Simulation summary

With DFT (r2SCAN), we obtain for a Zn atom (neighbours O at 1.86, 1.93, 2.03 and 2.12 Å; nearest metal Ga at 2.77 Å) in underdense amorphous InGaZnO4 of density 5.24 g/cm³ (quenched sample no. 3, free of defects) (remark: not checked against measurements; a learned potential made the glass) an initial-state contribution to the Zn 1s binding energy shift from the average over Zn atoms in the defect-free film of -0.13 eV.